Computed values

Q: What does PBEsol give for BaCaSn2O6 (I-42m, #121) (remark: doubtful)?
A: The directionally averaged hole effective mass (harmonic mean) is 1.410 m0.

Task: estimate the PBE result for BaK<sub>2</sub>Si<sub>4</sub> (Ima2) (uniaxial [010] strain of +2.4%, laterally clamped).
Answer: strain energy per atom 1.706 meV per atom and stress along the uniaxial loading direction (positive for tension) 0.714 GPa

Task: estimate the r2SCAN result for TaW2MoSi8 (P2/m).
Answer: mean atomic volume 14 Å3/atom

Q: What does r2SCAN give for V<sub>3</sub>HfC<sub>4</sub> (C2/m) (same cell size and shape as HfTi<sub>3</sub>C<sub>4</sub>)?
A: The electronic density of states near the Fermi level (within about 0.2 eV) is 0.557 states/eV per atom.

Task: estimate the PET-MAD-S 1.6 (machine-learned potential) result for PbGeC<sub>2</sub> (P3m1).
Answer: lowest q = 0 optical phonon frequency ν<sub>opt</sub> (minus sign if imaginary) 57.01 1/cm

Task: estimate the PET-OMat-S (machine-learned potential) result for TiZrBa<sub>2</sub>O<sub>6</sub> (Fm-3m) ((001) plane strained biaxially by +1.5%, remaining dimensions unchanged).
Answer: strain energy per atom 6.982 meV per atom and average in-plane normal stress (+ tensile, − compressive) 5.088 GPa

Task: estimate the PBE result for Sc2Fe5C4 (Pbam).
Answer: maximum atom-resolved spin moment 0.330 μ_B

Q: What does r²SCAN+D3(BJ) give for HgPbS<sub>2</sub> (R3m) (at a pressure of 6 GPa)?
A: The computed VBM–CBM gap is 0.4 eV.